When hexagonal TiOsP in P-62m is calculated with r²SCAN, the atomic volume is 13.9 A^3/atom.
When tetragonal Pb2SSe in P4mm is calculated with LDA, the atomic volume is 25.9 A^3/atom.
When cubic PbFeO3 in Pm-3m is calculated with GGA-PBEsol, the atomic volume is 11.2 A^3/atom.
When rhombohedral TiW2B6 in R-3m is calculated with SevenNet-l3i5 (machine-learned potential), the atomic volume is 8.8 A^3/atom.